Simulation summary

RuO4 adsorbed on a full inhibitor layer of hexafluoroacetylacetone (enol) (bound by Hhfac → C5HO2F6* + ½ H2; 2.7 per nm²) on bare Cu(111) (1.48 nm² cell) was studied in transition-state theory on r2SCAN+rVV10 (remark: not checked against measurements; the inhibitors move aside, over an unknown barrier; with estimated vibrations), where its Arrhenius activation energy for molecular desorption (250 °C) equals 3.73 eV, its lg(A/s⁻¹) for desorption of the undissociated molecule, T = 250 °C equals 17.0, its common logarithm of k<sub>des</sub> in s⁻¹ for the molecularly adsorbed species leaving intact at 150 °C equals -27.4, its common logarithm of k<sub>des</sub> in s⁻¹ for the molecularly adsorbed species leaving intact at 250 °C equals -18.9 and its common logarithm of k<sub>des</sub> in s⁻¹ for the molecularly adsorbed species leaving intact at 350 °C equals -13.2. Within dielectric-dependent range-separated hybrid r2SCAN, O on B's site beside a vacancy of N in free-standing monolayer h-BN is found to have a favoured charge state q for E<sub>F</sub> in the middle of the gap of 0.00 e, a highest stable charge state of 1 e and a most negative stable charge state of -1 e. Within r2SCAN with a full core hole, the mean spectrum of 32 random O atoms in In-Ga-Zn oxide (amorphous, 3:1:1 metal atomic ratio) (undefected, smeared by 1 eV, with the energy correction that puts the ZnO peak at its measured position) (remark: such values missed their lab check; a learned potential made the glass) is found to have an O K-edge onset energy (σ = 0.25 Mb) of 531.71 eV, a centroid energy of the O K-edge absorption spectrum between 528 and 548 eV of 538.39 eV, an O K-edge XAS peak position (1st of 2 peaks) of 533.7 eV and an O K-edge absorption peak energy (2nd of 2 peaks) of 537.5 eV. gaseous SiH2MeCl⁻ (doublet, anion of: chloro(methyl)silane) was studied in ωB97X-D3(BJ) (remark: the ion is at best metastable), where its Hirshfeld charge of the silicon atom equals 0.02 e, its lowest partial atomic charge (Hirshfeld) on a lone hydrogen attached to the central silicon equals -0.16 e, its maximum Hirshfeld charge q of an individual terminal H on the central Si atom equals -0.12 e, its Hirshfeld fragment charge of the CH3 ligand equals -0.22 e, its Hirshfeld charge of the chlorine atom equals -0.52 e and its Hirshfeld ρ<sub>s</sub>(Si) equals 0.65. Within r2SCAN with HSE06 band edges, chromium at an interstitial site in disilicon dinitride oxide (Si<sub>2</sub>ON<sub>2</sub>) (Cmc2<sub>1</sub>, No. 36) (growth conditions chosen to minimise the dopant's formation energy, Cr chemical potential 0 eV referenced to the element) (remark: a lower state may be missing; an unsure finite-size correction; not checked against measurements) is found to have a formation energy (charge +3, Fermi level at VBM) of -2.79 eV, a formation energy (charge +2, Fermi level at VBM) of -2.84 eV, a formation energy (charge -3, Fermi level at VBM) of 21.57 eV and a formation energy (charge -4, Fermi level at VBM) of 28.70 eV. Within LAK on r2SCAN geometries, B-doped SiGe (F-43m, 2.2×10²⁰ cm⁻³, 0.926% of Ge sites substituted) (neutral dopants arranged periodically in an ordered alloy, fixed undoped r2SCAN cell, without spin-orbit interaction) (remark: the same calculation in HSE06 missed its lab check) is found to have a calculated ΔE<sub>g</sub> (undoped host, same hole density, jellium background) of 0.004 eV, an optical effective mass of the undoped host with the same number of holes in a jellium background of 0.305 m_e and a ħω_p (unscreened, undoped host with jellium background, equal hole density) of 0.991 eV. A C atom (in C5H15N2Si; bonded to 3 H and N; one of 4 alike) of the adsorbed product of the step O-H* + SiMe2(NMe2)2 → O-SiMe(NMe2)2* + CH4 on non-crystalline SiO<sub>2</sub> carrying 4.1 OH per nm² of surface (at a coverage of 0.69/nm²) was studied in HSE06 ΔSCF on r2SCAN+rVV10 geometries (remark: not checked against measurements; one small patch, and a learned potential made the glass; the surface is metastable, as it has a lower form; the product may have lower forms), where its C 1s CLS (ref.: C bonded to 3 H and 1 N in BDMADMS gas) equals -0.05 eV. Within r2SCAN, a-Ga<sub>2</sub>O<sub>3</sub> with interstitial O (site where the 0 charge state forms a peroxide anion, each O coordinated to two Ga, at 1.88 and 2.08 Å for one O and 1.88 and 2.01 Å for the other) (remark: a learned potential made the glass; not checked against measurements, and a related check on crystals missed; a single hole may be bound too weakly; one site in one model; a lower form of another sort isn't counted) is found to have a transition level ε(-/0) measured down from the CBM of 1.40 eV, a transition level ε(2-/-) measured down from the CBM of 2.01 eV, a transition level ε(-/0) measured from the VBM of 1.11 eV and a transition level ε(2-/-) measured from the VBM of 0.51 eV. the reaction MoO2Cl2* → MoOCl2* + O* on Mo(110) precovered with 5.3 H per nm² (1.12 nm² cell) was studied in rev-vdW-DF2 (remark: this method missed its lab check on clean surfaces' barriers; it may split as it lands), where its activation barrier relative to the adsorbed reactant equals 0.29 eV. Within optB88-vdW//rev-vdW-DF2, HCN adsorbed on an aluminum-terminated γ-TiAl(110) slab (remark: the same calculation in rev-vdW-DF2 missed its lab check on binding energies) is found to have a G<sub>ads</sub> (harmonic), 10 Pa, 200 °C of -1.28 eV, a G<sub>ads</sub> (harmonic), 10 Pa, 300 °C of -1.02 eV and a G<sub>ads</sub> (harmonic), 10 Pa, 400 °C of -0.76 eV. gaseous N2F2⁻ (doublet, in loosely held pieces, anion of: difluorodiazene) was studied in ωB97X-D3(BJ), where its shortest d(N–F) equals 2.161 angstrom and its r(N-N) equals 1.105 angstrom. Within binary-encounter-Bethe (BEB) theory on Hartree-Fock orbitals with an ωB97M-V threshold, gaseous V(OH)3 (name: trihydroxovanadium) (remark: not checked against measurements; Hartree-Fock's electronic state may differ from DFT's) is found to have a total EI cross section (70 eV) of 8.30 Å², a total EI cross section (100 eV) of 8.59 Å², a total EI cross section (200 eV) of 7.51 Å², a total EI cross section (500 eV) of 4.79 Å² and a total EI cross section (1000 eV) of 3.00 Å². the reaction Hf(MeCp)(NH2)* → Hf(MeCp)(NH)* + H* on Hf/N-terminated HfN(100) was studied in harmonic transition-state theory on RPBE//rev-vdW-DF2 (remark: the program warned about an electronic state; the barrier may be too low, as DFT didn't follow the whole path), where its log10 of the rate constant of the forward reaction in s⁻¹ at 200 °C equals 5.2, its log10 of the rate constant of the forward reaction in s⁻¹ at 300 °C equals 6.5, its log10 of the rate constant of the forward reaction in s⁻¹ at 400 °C equals 7.4 and its log10(k<sub>rev</sub>/s⁻¹) at 300 °C, per site at unit coverages equals 2.8. Within r2SCAN with semicore states, an In atom (bonded to 5 O at 2.03 to 2.27 Å) in a-InGaZnO<sub>4</sub> obtained at a quenching rate of 270 K ps⁻¹ (pristine structure from quench run 6) (remark: such values missed their lab check, which had only other elements; a learned potential made the glass) is found to have a C_Q(¹¹⁵In) of -264 MHz. Within transition-state theory on r2SCAN+rVV10, the reaction Si-Si + NH3 → Si-NH2 + H-Si of one molecule with one Si-Si bond in amorphous Si<sub>40</sub>C<sub>44</sub>H<sub>60</sub> (SiC:H, [H] = 42 at.%) (single site chosen for a low-energy TS: bond length 2.47 Å, Si under attack bound to 3 C and 1 Si, departing Si bound to 3 C and 1 Si with angles of 101°, 110° and 119° to that bond) (remark: not checked against measurements; the glass is a bond-switching model; no tunnelling or back reaction) is found to have a log10 of the attempt frequency in s⁻¹ at 25 °C, including the zero-point energy factor of 14.4, a lg k at 400 °C (rate constant k in s⁻¹, reactant molecule already beside the bond) of 7.6, a reaction rate per bond at 400 °C in equilibrium with a gas reservoir at 1 bar (log10 of the value in s⁻¹) of -7.1, a log10 of the attempt frequency in s⁻¹ at 400 °C, including the zero-point energy factor of 13.6, a lg k at 900 °C (rate constant k in s⁻¹, reactant molecule already beside the bond) of 9.9 and a reaction rate per bond at 900 °C in equilibrium with a gas reservoir at 1 bar (log10 of the value in s⁻¹) of -1.9. MoO<sub>2</sub>Cl<sub>2</sub> adsorbed on the silicon-terminated (112) face of tetragonal MoSi<sub>2</sub> already covered with 12.1 oxygen atoms per square nanometer (slab area 1.24 × 10⁻¹⁴ cm² per cell) was studied in rev-vdW-DF2 (remark: this method missed its lab check on clean surfaces; the surface itself rearranges; an adsorbed state may be short-lived; it may split as it lands; the layer has a lower arrangement that the search missed; may include a further rebuilding of the surface), where its adsorption energy ΔE<sub>ads</sub> (exothermic negative) equals -1.37 eV.